DFT results

| crystal | symmetry | system | theory | remark | magnetic moment [μB per atom] |
|---|---|---|---|---|---|
| MnNi2Ga3 | P4/mmm | (110) surface, 7.7 Å film | N12 | - | 0.44 |
| ZrV2SnSe8 | C2 | sheet, 2 layers | HSE06+D3(BJ) | - | 0.17 |
| Cl6Cs2Os(111) surface | Fm-3m, No. 225 | 11.7 Å film | HSE06 | - | 0.22 |
| GaMn2V(110) surface | Fm-3m, No. 225 | 6.1 Å film | PBEsol | doubtful | 0.81 |